{"formula": "potassium rubidium lithium iodide (KRbLi₂I₄)", "sg": "Amm2, No. 38", "xc": "hybrid DFT (HSE06)", "remark": "doubtful: it includes the strain energy of another functional's geometry", "energy relative to the composition-weighted average of RbLiI₂ and KLiI₂ in their Cmcm forms [meV atom⁻¹]": 1.322}